DFT results

crystal; symmetry; system; functional; result
CoHPO3·H2O; #29; -; r²SCAN+U+rVV10; "hole effective mass along c 4.1 m_0; m*h,a 4.7 m_0"
YInSn; #63; -; r2SCAN; "mean Y Bader volume 17.4 Å^3; mean In Bader volume 28.1 Å^3; mean Sn Bader volume 32.7 Å^3"
Sr3BiAs; #14; -; r²SCAN+rVV10 shifted to the HSE06 gap; "long-wavelength index of refraction 3.04; ε∞ 9.25; RI at 589 nm 3.46; long-wavelength Δn 0.038; optical anisotropy Δn (589 nm) 0.435; photon energy at which the direct absorption coefficient reaches 1 μm⁻¹ 1.14 eV"
Lu3Al5O12; Ia-3d; -; r2SCAN; "mean Lu Bader volume 11.3 Å^3; mean Al Bader volume 3.4 Å^3; mean O Bader volume 13.3 Å^3"
CoAgZn6; #123; -; r2SCAN; "plasma frequency ωp 6.52 eV; root mean square (RMS) electron velocity on the Fermi surface 10.4 ×10⁵ m/s; product of resistivity and mean free path 13.5 ×10⁻¹⁶ Ω m²; ωp,min 5.92 eV; plasma frequency along the direction where it is highest 6.81 eV; resistivity × MFP along the best axis 12.2 ×10⁻¹⁶ Ω m²"
Ba3Rh2Hg2; #12; -; r2SCAN; "mean Bader charge on barium atoms 1.19 e; mean Bader charge on rhodium atoms -0.87 e; mean Bader charge on mercury atoms -0.91 e"
C4H15N5O5S; P-1; -; r²SCAN+rVV10; "effective mass of electrons at an angle of 17° to the crystallographic b axis 4.6 m_0; electron effective mass at 19° from the normal to the ab plane 13 m_0"
TiCuAu2; #47; -; r2SCAN; "mean Bader charge on titanium atoms 1.45 e; mean Bader charge on copper atoms 0.30 e; mean Bader charge on gold atoms -0.87 e"
CaMgNi; #189; -; r2SCAN; "orbital-resolved DOS at EF for Ca 3d (eV⁻¹ per Ca atom) 0.27; orbital-resolved DOS at EF for Ni 3d (eV⁻¹ per Ni atom) 0.33"
NiTi3Sb2(PO4)6; #146; 121Sb Mössbauer parameters; r2SCAN; site-averaged isomer shift δIS (rel. to InSb) -5.95 mm/s
ScTi2Ni2; #127; -; r2SCAN; average interband ε₂ between 800 and 2500 nm 48
PdSe2I6; #2; -; r²SCAN+rVV10; "closest Pd–Se contact distance 2.46 Å; closest Se–I contact distance 2.56 Å; closest Pd–I contact distance 2.63 Å"
Pd2CuAl3; P4/mmm; -; r2SCAN; average volume per atom 13.8 Å3/atom
Co2MnS4; #91; -; r2SCAN; formation energy from the elements -0.66 eV atom⁻¹
Sr2MnMoO6; #1; -; r²SCAN+U; "m*_DOS (electrons) 3.7 m_0; conduction band effective density of states Nc at 300 K 1.8e+20 cm⁻³; CB1–CB2 separation within the CBM spin channel 0.04 eV; effective mass of holes 2.5 m_0; density-of-states mass md* for holes 4.1 m_0; hole effective density of states (Nv) at 300 K 2.1e+20 cm⁻³"
GeAsP; #5; -; HSE06; "calculated minimum direct energy gap 2.38 eV; calculated band gap in the presence of spin-orbit coupling 2.11 eV"
BaPa4O10; #166; -; r2SCAN; average volume per atom 14.3 Å3/atom
V4Ru5Ga; #123; -; r2SCAN; "absorption cross section per unit volume of a small sphere in water from 400 to 700 nm 6.8 μm²/μm³; absorption cross section per unit volume of a small sphere in water from 700 to 1350 nm 3.1 μm²/μm³"
Cu3TaTeSe3; #160; -; r²SCAN shifted to the HSE06 gap; "long-wavelength index of refraction 2.71; ε∞ 7.32; RI at 589 nm 2.99; long-wavelength Δn 0.058; optical anisotropy Δn (589 nm) 0.087; photon energy at which the direct absorption coefficient reaches 1 μm⁻¹ 2.81 eV"
Cs4AsH; #15; -; r²SCAN+rVV10; "closest Cs–H contact distance 3.12 Å; closest Cs–As contact distance 3.61 Å"
Y2ZrPt9; #123; -; r2SCAN; calculated band gap in the presence of spin-orbit coupling 0.00 eV
Ti6InSb2; P-62m; -; r2SCAN; incompressibility 117 GPa
Sr6Pd3Pt; #11; -; r2SCAN; formation energy from the elements -0.54 eV atom⁻¹
MgNi5P3; Cmcm; -; r2SCAN; "orbital-resolved DOS at EF for Ni 3d (eV⁻¹ per Ni atom) 0.46; orbital-resolved DOS at EF for P 3p (eV⁻¹ per P atom) 0.31"